Calculated properties

crystal & system & method & remark & Fermi level above the amorphous InGaZnO4 VBM at which charge states +3 and +2 have equal formation energy [eV] \\
\hline
N on O's site near the interface of amorphous SiO2 on amorphous InGaZnO4 (model 2) & 1.8 Å into the amorphous SiO2 from interface 1 & TASK & one site in one model; one charge is only metastable; includes a wider rearrangement of the stack; the same calculation in HSE06 missed its lab check & -1.18 \\